DFT results

Task: estimate the PBEsol (partly with r2SCAN force constants) + T-matrix and Boltzmann transport result for a Sn-for-C substitution (SnC) in 4H-silicon carbide (4H structure, h site of the C sublattice, defect charge +2, 1 × 10^20 defects per cm³, scattering by free carriers omitted, mean over directions) (remark: the same calculation in r2SCAN missed its lab check on dopants that give free carriers; the defect's scattering is probably a little low; rough, as its electronic state depends on the k-points; the force constants are rough; sensitive to a small gap between the defect's levels).
Answer: reduction in lattice thermal conductivity at room temperature 77 % and 1/κ_defective − 1/κ_pristine at room temperature 8.0 m K/kW